Calculated properties

When the (11-20) surface of Sc4GaC2Bi (P-6m2) (8.4 Å film) is calculated with BEEF-vdW, the density of states within about 0.2 eV of the Fermi level is 0.405 states/eV per atom.
When a neutral missing Ga atom (site 3 of 3) in In4Ga3As7 (P1) (relative to the pure elements, supercell of 28 atoms) is calculated with r²SCAN, the defect formation energy is 3.69 eV.
When As incorporated on the Cu sublattice (site 2 of 2) in BaCu3O4 (Cmmm) (1 out of 12) is calculated with MACE-MPA-0 (machine-learned potential), the substitution energy is -1.01 eV.
When Si incorporated on the Te sublattice in Cu2ZnGeTe4 (I-42m) (1 out of 16) is calculated with r²SCAN, the lattice constant a is 5.967 Å, the lattice constant c is 11.99 Å, the mean distance from the doped site to its 4 nearest neighbours is 2.360 Å and the change in volume per atom is -1.973 %.
We ran r²SCAN on Ru incorporated on the Cu sublattice in orthorhombic copper germanium selenide (Imm2) (1 out of 10) and found that its lattice constant a is 4.027 Å, its lattice constant b is 11.76 Å, its lattice constant c is 5.532 Å, its mean distance from the doped site to its 4 nearest neighbours is 2.367 Å and its change in volume per atom is 1.170 %.
We ran HSE06 on a neutral As-on-Ta antisite in Ba2TaAs3 (Cmcm) (24-atom cell) and found that its density of states within about 0.4 eV of the Fermi level is 0.163 states/eV per atom.
We ran HSE06 on the (100) face of SrLa4Pt4 (I4/m) (t_film = 9.5 Å) and found that its calculated band gap is 0.00 eV.
We ran LDA on W incorporated on the Mo sublattice (site 3 of 3) in Mo7CrN8 (P3m1) (1 out of 14) (remark: doubtful: it includes the strain energy of another functional's geometry) and found that its substitution energy is 0.32 eV.
When Ba incorporated on the Lu sublattice in hexagonal lutetium trihydride (1 out of 6) is calculated with BEEF-vdW, the substitution energy is 3.33 eV.
We ran OFR2 on a neutral C-on-N antisite (site 3 of 3) in Hf6CN5 (P2/m) (24-atom cell) and found that its density of states within about 0.4 eV of the Fermi level is 0.229 states/eV per atom.
When Sr2Na4Se3S (Cm) is calculated with r²SCAN, the volume is 26.9 Å³ per atom.
When CaNi4Si6 (I-42m) is calculated with MACE-MPA-0 (machine-learned potential), the elastic constant C11 is 208.2 GPa, the elastic constant C12 is 69.10 GPa, the elastic constant C13 is 75.83 GPa, the elastic constant C33 is 241.9 GPa and the elastic constant C44 is 68.69 GPa.
When Li incorporated on the Cu sublattice (site 2 of 5) in NiAg2Cu5 (R3m) (5% Li doping) is calculated with N12 (remark: doubtful), the net spin moment of the cell is 0.020 μB.
We ran PBEsol on BaSeS (Cc) and found that its shear modulus (Hill average) is 12.55 GPa, its Young's modulus (Hill average) is 33.90 GPa, its highest zone-centre vibration of the computed cell is 329.5 cm⁻¹, its energy of mixing from BaS2 and BaSe2 in the C2/c structure is 20.12 meV/atom, its Poisson's ratio (Hill average) is 0.350 and its longitudinal speed of sound in a polycrystal is 3.456 km/s.
When Cd2SnSiP4 (I-4) is calculated with PBEsol, the energy of formation is -0.15 eV per atom.
We ran HSE06 on Ga3AlP2Sb2 (P3m1) and found that its density of states within about 0.2 eV of the Fermi level is 0.015 states/eV per atom.